DFT results

* Fm-3m Au(100) on Pbcn Rh2S3(100): r²SCAN+rVV10 with HSE06 band edges (remark: this method failed a lab check: a barrier's change between two metals on one substrate) electron injection barrier 0.555 eV, hole injection barrier 0.590 eV
* Ag on AlP(001): r²SCAN interface energy E_int 1.20 J m-2